First-principles data

| Compound | Symmetry | Case | measured | Method | Remark | Result |
|---|---|---|---|---|---|---|
| monoclinic ordered Sr₀.₅Ca₀.₅O₂ | C2, monoclinic | - | - | HSE06 | - | calculated band gap 5.12 eV |
| η2-CuAl (313̄) surface | C2/m, monoclinic | - | - | r²SCAN | - | surface energy 1.41 J/m2 |
| MgZn4Te5 | I-4 | - | - | HSEsol, of the electrons alone, at long wavelengths | - | birefringence 0.000; refractive index 2.626 |
| RbTl(SO4)2 | R32 | - | - | r²SCAN+rVV10 | - | magnetic moment 0.00 μB/atom |
| monoclinic Ac₂Cu | C2/m, monoclinic | - | - | the Boltzmann equation for a metal (r²SCAN, scaled by Ziman's formula, with PBEsol's spin-orbit correction) | - | phonon-limited resistivity at 77 K by Ziman's formula in r2SCAN, with any correction for spin-orbit coupling 31.31 μΩ cm |
| tetragonal ordered InAs₀.₅P₀.₅ | I4̄2d, tetragonal | - | - | r²SCAN+rVV10 | - | lattice thermal conductivity in its best direction at 300 K by the Boltzmann equation in r2SCAN 35.56 W/(m K) |
| monoclinic BaY₂F₈ (100) surface | C2/m, monoclinic | - | - | r²SCAN | - | ionization potential 8.80 eV |
| monoclinic AgZnInSe₃ | Cm, monoclinic | - | - | strained cells' stresses (r²SCAN+rVV10) | - | longitudinal modulus, as AMSET was given it 81 GPa |
| monoclinic Rh₅Pt₂ (311̄) surface | C2/m, monoclinic | - | - | r²SCAN | - | work function 5.31 eV |
| stannite Ag₂CdGeSe₄ | I4̄2m, tetragonal | - | - | HSE06 | - | calculated band gap 0.85 eV |
| LaIn3S6 | P21/m | - | - | derived from AMSET without the carriers' screening of phonons (r²SCAN's bands fitted to HSE06's, with spin-orbit coupling), and from the phonons' Boltzmann equation (r²SCAN+rVV10) | - | peak figure of merit with electrons at 900 K for the lattice scaled from 300 K 0.392 |
| monoclinic Cu₂SiTe₃ | Cc, monoclinic | - | Cu2SiTe3 (cubic, F-43m): density 5.69 g/cm³ (calculated from X-ray cell) | r²SCAN+rVV10 | - | density 5.82 g/cm³; energy above competing phases 21 meV/atom; cohesive energy 3.52 eV/atom |
| CaCdW2O8 | I-4 | - | - | at 0 K, r²SCAN | - | largest clamped Pockels coefficient r 0.50 pm/V; largest clamped n³r over the permittivity along the field 0.31 pm/V; clamped n³r in the best direction 3.86 pm/V |
| Ti2C | R-3m | spin-orbit: if heavy | - | anisotropic Eliashberg theory in r²SCAN | - | superconducting temperature by anisotropic Eliashberg theory in r2SCAN, with any correction for spin-orbit coupling 0.6 K |
| orthorhombic ZnTeO₃ | Pbca, orthorhombic | gap: G0W0, wavelength: 248, period: 100, width: 30, height: 150 | - | Meep, on r²SCAN with the gap of G0W0@r²SCAN | - | wire-grid extinction ratio at 248 nm 0.2 dB; wire-grid transmittance at 248 nm 100 % |
| tetragonal ordered FeGe₀.₅Si₀.₅ | P4/mmm, tetragonal | - | - | r²SCAN+rVV10 | - | density 8.14 g/cm³; energy above competing phases 203 meV/atom; cohesive energy 4.67 eV/atom; states at Fermi level 0.10 per eV per atom |
| K2Ta3Cl9 | C2/m | - | - | HSE06 | - | calculated least direct gap 1.93 eV |
| orthorhombic CaNb₂O₄ | Pbcm, orthorhombic | - | - | Slack's formula on r²SCAN's elastic constants | - | lattice thermal conductivity at 300 K by Slack's formula 7.07 W/(m K) |
| monoclinic Pb₃TiO₅ | P2₁, monoclinic | - | - | HSE06 | - | calculated band gap 3.51 eV |
| cubic Sc₃AsTe₃ | I4₁32, cubic | temperature: 300 | - | r²SCAN | - | share of the heat-carrying phonons' scattering that is by four-phonon collisions at 300 K by the Boltzmann equation in r2SCAN 4.6 %; free path beyond which half of the heat is carried at 300 K by the Boltzmann equation in r2SCAN 103.4 nm |
| rhombohedral V₃MoO₆ | R3, rhombohedral | - | - | r²SCAN+rVV10 | - | shear modulus 87 GPa; Young's modulus 231 GPa |
| NaAg3O2 | Ibam | wavelength: 355, thickness: 2000, diameter: 50, bias: 3, gap: HSE06, bands: semilocal, hole mobility: 1 | - | AMSET (on r²SCAN's bands) | with an input set by hand | mobility of electrons in the photodiode 21.7 cm²/(V s) |
| orthorhombic Sc₂HfSe₄ | Cmmm, orthorhombic | - | - | r²SCAN | - | density 6.16 g/cm³; energy above competing phases 20 meV/atom; cohesive energy 5.27 eV/atom; states at Fermi level 0.47 per eV per atom |
| rhombohedral AlSiS (0001) surface | R3̄m, rhombohedral | - | - | r²SCAN+rVV10 | - | surface energy 0.12 J/m2 |